monoclinic ZrO2 (space group P21/c), Nb on Zr's site next to a vacancy of O, charge +2, spin 1/2, on the O site with 3 Zr at a mean 2.09 Å, about C1 symmetry, nucleus: O with 1 Nb at 2.12 Å and 3 Zr at 2.16 to 2.30 Å, 2.12 Å from the atom with the most spin
functional: HSE
PAW-sphere p spin population of the atom: 0.012 electrons

cubic Y2O3 (space group Ia-3), oxygen–yttrium divacancy (VO–VY), charge 0, spin 1/2, on the Y site with 6 O at a mean 2.28 Å, about C1 symmetry, nucleus: O with 3 Y at 2.28 to 2.39 Å, with the most spin
functional: HSE
remark: this charge is never the stable one
PAW-sphere p spin population of the atom: 0.693 electrons

m-HfO2, Os dopant on a Hf site (OsHf), charge -3, spin 1/2, about C1 symmetry, nucleus: O with 1 Os at 1.97 Å and 2 Hf at 1.98 to 2.10 Å, 1.97 Å from the atom with the most spin
functional: HSE
remark: this charge is never the stable one
PAW-sphere p spin population of the atom: 0.040 electrons

hafnon (HfSiO4), Sc dopant on a Hf site (ScHf), charge 0, spin 1/2, about C1 symmetry, nucleus: O with 1 Si at 1.67 Å, 1 Hf at 2.16 Å and 1 Sc at 2.71 Å, with the most spin
functional: HSE
remark: a lower, rearranged state exists
PAW-sphere p spin population of the atom: 0.556 electrons

rutile GeO2, Hg dopant on a Ge site (HgGe), charge +1, spin 1/2, about D2h symmetry, nucleus: O with 2 Ge at 1.87 to 1.94 Å and 1 Hg at 2.00 Å, 2.0 Å from the atom with the most spin, mean of 4 alike
functional: HSE
PAW-sphere p spin population of the atom: 0.041 electrons

θ-Al2O3, Si-H pair (Si(Al)–H(i)), charge +1, spin 1/2, on the Al site with 4 O at a mean 1.77 Å, about C1 symmetry, nucleus: O with 3 Al at 1.76 to 1.86 Å, 2.27 Å from the atom with the most spin
functional: HSE
remark: this charge is never the stable one
PAW-sphere p spin population of the atom: 0.024 electrons

gallium nitride (GaN), Zn-vacancy pair (ZnGa–VGa), charge -1, spin 3/2, about C1 symmetry, nucleus: N with 3 Ga at 1.93 Å, 3.54 Å from the atom with the most spin
functional: HSE
PAW-sphere p spin population of the atom: 0.518 electrons